formula, space group, method, remark, ΔH_mix relative to Pb2TeBr2 (R-3m) and Pb2TeCl2 (R-3m) [meV atom⁻¹]
monoclinic Pb4Te2Br3Cl, "Cm, no. 8", DFT-LDA, doubtful: it includes the strain energy of another functional's geometry, 1.123